First-principles data

formula  case  functional  remark  C_Q(¹⁷O) [MHz]
amorphous InGaZnO4 of low density (5.24 g/cm³)  O atom (bonded to 1 In and 2 Zn; to 1 In, 2 Ga and 1 Zn without the defect; 2.66 Å from the defect) at an O vacancy (charge +2; the missing O was bonded to 2 In and 2 Zn; nearest metals Zn at 2.3 Å, Zn at 3.1 Å, In at 3.1 Å and In at 3.2 Å)  LAK on r2SCAN geometries  such values missed their lab check; a learned potential made the glass  4.62